First-principles data

* HfS₂ (P-3m1) with 2.08% Cl substitution for S (6.2×10²⁰ cm⁻³), layered bulk crystal, periodic neutral dopants, pristine r2SCAN+rVV10 cell, no SOC: TASK on r²SCAN+rVV10 geometries (remark: the same calculation in HSE06 missed its lab check) electron optical mass 0.738 m_e, bare plasma frequency ω_p 1.08 eV
* P3̅m1 HfS₂ with Cl at 1.7×10²¹ cm⁻³ on 5.56% of S sites, layered bulk crystal, periodic neutral dopants, pristine r2SCAN+rVV10 cell, no SOC: HSE06 on r²SCAN+rVV10 geometries (remark: this method missed its lab check) electron optical mass 0.714 m_e, bare plasma frequency ω_p 1.79 eV
* c-BN:Se (F-43m) with Se_N on 6.25% of N sites, 5.3×10²¹ cm⁻³, periodic charge-neutral doping, pristine r2SCAN lattice constants, SOC not included: r2SCAN (remark: the same calculation in HSE06 missed its lab check) electron optical mass 0.485 m_e, bare plasma frequency ω_p 3.89 eV
* Br-doped ZnTe (F-43m, 6.25% of Te sites substituted, 1.1×10²¹ cm⁻³), periodically arranged neutral impurities, cell dimensions from r2SCAN+rVV10 for the undoped crystal, no spin-orbit interaction: LAK on r²SCAN geometries (remark: the same calculation in HSE06 missed its lab check; the mass is rough, as the band is strongly mixed; the sampled k-points may miss some valleys) electron optical mass 0.311 m_e, bare plasma frequency ω_p 2.22 eV
* anatase TiO2 (I41/amd) with H on 3.12% of the O sites (1.8×10²¹ cm⁻³), periodic array of neutral dopants, at the undoped r2SCAN lattice, no spin-orbit coupling: LAK on r²SCAN geometries (remark: the same calculation in HSE06 missed its lab check) electron optical mass 1.33 m_e, bare plasma frequency ω_p 1.38 eV